First-principles data

We ran DFT-r2SCAN on a substitutional P impurity at the S site in monoclinic Sc<sub>4</sub>NS [No. 12] (sublattice concentration 1/6) and found that its DOS near E<sub>F</sub> (about ±0.4 eV) is 0.620 states/eV per atom.
When triclinic CsCuAs [No. 2] is calculated with DFT-PBEsol, the DOS near E<sub>F</sub> (about ±0.4 eV) is 0.616 states/eV per atom.
We ran DFT-PBEsol on a neutral Rh antisite on the vanadium site in orthorhombic VRh<sub>2</sub>Pt [No. 40] (periodic cell with 32 atoms) and found that its DOS near E<sub>F</sub> (about ±0.4 eV) is 0.964 states/eV per atom.
We ran DFT-r2SCAN on rhombohedral Al<sub>9</sub>NiPt<sub>5</sub> [No. 146] and found that its DOS near E<sub>F</sub> (about ±0.4 eV) is 0.194 states/eV per atom and its Al<sub>3</sub>Ni<sub>2</sub>–Al<sub>3</sub>Pt<sub>2</sub> mixing energy (P-3m1 endmembers as reference) is 10.28 meV/atom.
We ran HSE12 on tetragonal ordered Pt<sub>2</sub>Ge<sub>0.5</sub>Si<sub>0.5</sub> [No. 123] and found that its DOS near E<sub>F</sub> (about ±0.4 eV) is 0.205 states/eV per atom.
When a substitutional Ta impurity at the Zr site (site 2 of 2) in orthorhombic ScHfZr<sub>2</sub> [No. 62] (sublattice concentration 1/16) is calculated with DFT-PBEsol, the DOS near E<sub>F</sub> (about ±0.4 eV) is 1.007 states/eV per atom.
We ran HISS on a substitutional Ta impurity at the Nb site (site 3 of 4) in orthorhombic Nb<sub>8</sub>RuAl<sub>3</sub>C<sub>4</sub> [No. 44] (6.25% Ta doping) and found that its DOS near E<sub>F</sub> (about ±0.4 eV) is 0.273 states/eV per atom.
We ran DFT-PBEsol on a neutral Ge-on-Al antisite in La3AgAl3Ge2 [P31m] (27-atom cell) and found that its DOS near E<sub>F</sub> (about ±0.4 eV) is 0.437 states/eV per atom.
When a neutral Pt vacancy (next to 3 Se and 3 Te) in Pt2Se3Te [P1] (36-atom cell) is calculated with HISS, the DOS near E<sub>F</sub> (about ±0.4 eV) is 0.162 states/eV per atom.
When UFeC2 [P4/nmm] is calculated with DFT-HSE06, the DOS near E<sub>F</sub> (about ±0.4 eV) is 0.442 states/eV per atom.
When Fe6GeGa [P-6m2] is calculated with DFT-HSE06, the DOS near E<sub>F</sub> (about ±0.4 eV) is 0.371 states/eV per atom, the spin polarization around the Fermi energy is -30.56 % and the largest on-site spin moment is 3.103 Bohr magnetons.
When a substitutional Ca impurity at the Mg site in hexagonal Mg<sub>2</sub>Ga [No. 194] (sublattice concentration 1/36) is calculated with MS0, the DOS near E<sub>F</sub> (about ±0.4 eV) is 0.377 states/eV per atom.
When monoclinic PdCuP<sub>2</sub>O<sub>7</sub> [No. 5] is calculated with LDA+U (remark: not the ground state), the DOS near E<sub>F</sub> (about ±0.4 eV) is 0.187 states/eV per atom, the spin polarization around the Fermi energy is -20.06 % and the largest on-site spin moment is 0.738 Bohr magnetons.
When Fe substituting for Cu in LiCu2Si [Fm-3m] (1 in 16) is calculated with DFT-HSE06, the DOS near E<sub>F</sub> (about ±0.4 eV) is 0.186 states/eV per atom, the spin polarization around the Fermi energy is -1.84 % and the largest on-site spin moment is 3.009 Bohr magnetons.
When neutral interstitial As in rhombohedral La<sub>8</sub>AsTe<sub>4</sub>S<sub>3</sub> [No. 166] (periodic cell with 32 atoms) is calculated with DFT-r2SCAN, the DOS near E<sub>F</sub> (about ±0.4 eV) is 0.432 states/eV per atom.
We ran r²SCAN+D3(BJ)-ATM on monoclinic Ca<sub>3</sub>Mg<sub>2</sub>Al [No. 10] and found that its DOS near E<sub>F</sub> (about ±0.4 eV) is 0.649 states/eV per atom.